DFT results

formula, case, method, remark, result
cubic AlAs, Mg in an interstitial position (Mg_i), DD-RSH-CAM, the guest may have taken a host atom's site, "distance from the Mg atom to its nearest neighbour, As (charge 0) 2.42 Å"
CuAu-ordered Ga0.5Al0.5As, "Mg in an interstitial position (Mg_i), alloy with an ordered atomic arrangement", DD-RSH-CAM, -, "distance from the Mg atom to its nearest neighbour, As (charge +2) 2.52 Å"